compound & space group & functional & remark & result \\
\hline
RuYSi (101) & #62 & PET-MAD & - & E_ads(N₂, molecular) (MLIP energies and geometries) -1.29 eV \\
crystal of SnSe grown at anion share 1 and a temperature of 700 °C, with sodium doping of 10^17.5 per cm³ & - & VASP (PBEsol with hybrid band edges) & in holes, at the solubility limit & log10 of the doping limit per cubic centimeter 20.44 \\
Be₂Ta₃ & #127 & DFT (r2SCAN) & - & magnetic moment per atom 0.00 μ_B/atom \\
Sc₂CuKTe₄ & #10 & r2SCAN+rVV10 & - & density ρ 5.05 g cm⁻³; decomposition energy (negative if stable) 7 meV per atom; cohesion energy 4.14 eV/atom \\
K8Nb2O9 & P-1 & DFT (r2SCAN) & - & density ρ 2.80 g cm⁻³; decomposition energy (negative if stable) 15 meV per atom; cohesion energy 4.58 eV/atom \\
Ta₃ZrC₄ & #166 & DFT (r2SCAN) & - & E_form -0.79 eV/atom \\
MoNaKO₄ & #62 & G0W0 with spin-orbit coupling & - & calculated band gap Eg 7.69 eV \\
AgLaCaSi₂ & #63 & DFT (r2SCAN) & - & E_form -0.59 eV/atom \\